Computed values

DD-PBE0 on HSE06 geometries predicts that a magnesium–oxygen defect pair (Mg_C–O_C) in diamond (carbon) (charge +2, spin 1, about C3v symmetry, nucleus: C with 4 C at 1.53 to 1.55 Å, 2.33 Å from the atom with the most spin, mean of 6 alike) has a ¹³C Fermi contact term a of 10.5 MHz, a ¹³C anisotropic hyperfine parameter b (A∥ = a + 2b) of 2.56 MHz and a site spin magnetisation (Voronoi-cell integration) of 0.036 electrons.
DD-PBE0 on HSE06 geometries gives a substitutional mercury impurity at the silicon site in 4H-carborundum (4H polytype, charge -1, spin 1/2, on the hexagonal site of Si, about C1 symmetry, nucleus: C with 3 Si at 1.82 to 1.85 Å and 1 Hg at 2.17 Å, 3.51 Å from the atom with the most spin) a ¹³C Fermi contact term a of 14.7 MHz, a ¹³C anisotropic hyperfine parameter b (A∥ = a + 2b) of 18.9 MHz and a site spin magnetisation (Voronoi-cell integration) of 0.188 electrons.